Computed values

DFT-r2SCAN predicts that Ga<sub>3</sub>CuPd<sub>4</sub>Ca<sub>2</sub> [P-4m2, No. 115] has a 4p orbital population per Ga atom (occupied states) of 2.4 and a Ga 4p-band center vs. E<sub>F</sub> (occupied states) of -2.93 eV.

r2SCAN+rVV10 gives Cu<sub>2</sub>TeI<sub>4</sub> [I4/m, No. 87] a heat of formation of -0.12 eV atom⁻¹.